Simulation summary

| formula | symmetry | system | functional | remark | result |
|---|---|---|---|---|---|
| LiYbO2 | I41/amd | - | HSE06+BSE | - | refractive index at 589 nm with excitons 1.964 |
| intermetallic Ti3Mo2Al | P4/mmm | under 4 GPa pressure | r2SCAN | - | volume 15.6 Å³/atom |
| Ba5Ga | P4/mmm | - | PBEsol | without LO-TO splitting | highest zone-center phonon frequency 115 cm-1 |
| scandium indium aluminum nitride Sc4InAl2N7 | R-3m | under 1.5 GPa pressure | HSE06 | - | theoretical band gap 1.80 eV |
| tantalum tungsten molybdenum nitride TaW4MoN6 | P3m1 | - | PET-MAD-S 1.6 (machine-learned potential) | - | lowest optical phonon at the zone centre (negative if imaginary) 30.86 cm⁻¹ |
| intermetallic TaCo | Pm-3m | - | r2SCAN | not the ground state | volume 14.5 Å³/atom |
| ordered HgS0.25Te0.75 | P-43m | ε_biax = -1.5% in the (001) plane | GAM | - | volume 36.1 Å³/atom |
| TiSTe | P3m1 | ε_biax = +1.2% in the (0001) plane | LDA | - | density of states within about 0.2 eV of the Fermi level 0.460 states/eV per atom |
| C15H26O3S | P1 | - | LDA | - | hole mass (harmonic mean over directions) 4.369 m_e |
| NbSi7C8 | P3m1 | - | r2SCAN | - | formation energy -0.25 eV/atom |
| C6H6N2O2Te | P-1 | ε_biax = -1% in the (001) plane | rVV10 | - | theoretical smallest direct gap 2.058 eV |
| Zn3Be3S4Te2 | P3m1 | - | HSE06 | - | lattice constant a 3.821 Å; lattice constant c 18.75 Å; density 4.249 g/cm³; mean distance to the nearest neighbour 2.253 Å; shortest distance from Zn to its first shell of neighbours 2.340 Å; longest distance from Zn to its first shell of neighbours 2.638 Å |
| potassium plutonium chloride K2PuCl6 | P-3m1 | - | PET-OMat-S (machine-learned potential) | - | lowest optical phonon at the zone centre (negative if imaginary) -43.48 cm⁻¹ |
| ordered Y2Ga0.5Al0.5N3 | C2/m | - | r2SCAN | - | hole mass (harmonic mean over directions) 0.538 m_e |
| cadmium zinc telluride CdZn5Te6 | P3m1 | - | HSE06 | - | theoretical smallest direct gap 1.875 eV |
| Sb8S9 | R-3m | -1.6% [1-100] uniaxial strain | optPBE-vdW | - | volume 26.4 Å³/atom |
| ZnAg2SiTe4 | I-4 | in the Na2ZnSiTe4 lattice | TASK | - | theoretical smallest direct gap 1.030 eV |
| lutetium scandium niobium silicide LuScNb2Si2 | Ima2 | - | PET-OMAD-S (machine-learned potential) | - | shear modulus (Hill average) 42.15 GPa; Young's modulus (Hill average) 111.6 GPa; highest zone-centre vibration of the computed cell 322.9 cm⁻¹; Poisson's ratio (Hill average) 0.324; longitudinal speed of sound in a polycrystal 4.854 km/s; transverse speed of sound in a polycrystal 2.479 km/s |
| ordered Sc0.6In0.4N | Immm | (100) biaxial strain, ε∥ = +3%, ε⊥ = 0 | PBEsol | - | energy relative to the unstrained cell 29.45 meV/atom; mean in-plane stress, positive in tension 12.53 GPa |
| silver copper indium telluride AgCuIn2Te4 | I-42m | - | r2SCAN | - | formation energy -0.37 eV/atom |
| hafnium niobium phosphide HfNb2P | Cmcm | (001) biaxial strain, ε∥ = +4.5%, ε⊥ = 0 | PBEsol | - | density of states within about 0.2 eV of the Fermi level 0.438 states/eV per atom; energy relative to the unstrained cell 76.78 meV/atom; mean in-plane stress, positive in tension 14.93 GPa |
| B4SbAsP2 | Pm | +3% shear, axes [010] and [001] | PBEsol | - | energy relative to the unstrained cell 3.849 meV/atom; shear stress 3.065 GPa |
| Ge3Si3C2 | Pm | +1.5% biaxial strain in the (001) plane | GFN1-xTB (tight binding) | - | density of states within about 0.2 eV of the Fermi level 0.140 states/eV per atom; energy relative to the unstrained cell 3.377 meV/atom; mean in-plane stress, positive in tension 2.038 GPa |
| intermetallic CaMgCo4 | F-43m | - | SevenNet-0 (machine-learned potential) | - | formation energy -0.01 eV/atom |